DFT results

Compound	Symmetry	Case	Theory	Remark	Result
Ag2BrCl3	Pm, monoclinic	two-dimensional (2D) nanosheet, 3-layer-thick film	v2-sregTM	-	DOS within ~0.2 eV of EF 0.850 states/eV per atom
Ag2Cu4Ni	R3m, rhombohedral	(11-20)-oriented surface, 6.6 Å thin film	r2SCAN+rVV10	-	DOS within ~0.2 eV of EF 0.393 states/eV per atom; electron spin polarization in an energy window around EF -20.68 %; largest on-site spin moment 0.887 μB
CuInPd2	P3m1, trigonal	(11-20)-oriented surface, 8.7 Å thin film	DFT-HSE06	-	DOS within ~0.2 eV of EF 0.321 states/eV per atom
Au5Bi4Cu	-	(110)-oriented film, slab thickness of about 12 Å	DFT-PBEsol	-	DOS within ~0.2 eV of EF 0.496 states/eV per atom
AgW7	Cmmm, orthorhombic	(100)-oriented surface, 6.3 Å thin film	DFT-HSE06	-	DOS within ~0.2 eV of EF 0.638 states/eV per atom
NbRh4Al5	P4/mmm	(110) surface, 8.3 Å film	r2SCAN+D3(BJ)	-	DOS within ~0.2 eV of EF 0.486 states/eV per atom
CaCu2Zn2	I4/mmm, tetragonal	(100)-oriented surface, 4.1 Å thin film	HSEsol	-	DOS within ~0.2 eV of EF 0.341 states/eV per atom
RuFeIr4	Pmmm	(110) surface, 6.5 Å film	DFT-r2SCAN	-	DOS within ~0.2 eV of EF 1.024 states/eV per atom; electron spin polarization in an energy window around EF 0.83 %; largest on-site spin moment 3.099 μB
As2La3S	P-3m1, trigonal	-	DFT-PBEsol	-	DOS within ~0.2 eV of EF 0.331 states/eV per atom; Hill-averaged shear modulus GH 43.61 GPa; aggregate Young's modulus Y (VRH) 109.9 GPa; elastic stiffness coefficient c11 132.9 GPa; elastic stiffness coefficient c12 41.39 GPa; elastic stiffness coefficient c13 57.48 GPa
In4MgPt	I4/mcm, tetragonal	(100)-oriented surface, 10.3 Å thin film	DFT-PBEsol	doubtful	DOS within ~0.2 eV of EF 0.564 states/eV per atom
GeHf6Sn2	P-62m, hexagonal	(10-10)-oriented surface, 19.6 Å thin film	SG4	-	DOS within ~0.2 eV of EF 0.693 states/eV per atom
CoAgCu5	R3m	-	DFT (LDA)	-	DOS within ~0.2 eV of EF 0.527 states/eV per atom; electron spin polarization in an energy window around EF -39.51 %; largest on-site spin moment 1.516 μB